Compound, Space group, Method, Remark, Result
O4Pb2Ta, I4/mmm, MACE-MPA-0 (machine-learned potential), -, lowest optical phonon at the zone centre (negative if imaginary) -77.86 cm⁻¹
HfPtS8Sn2, P2/m, SCAN+rVV10, doubtful: it includes the strain energy of another functional's geometry, formation energy -0.81 eV/atom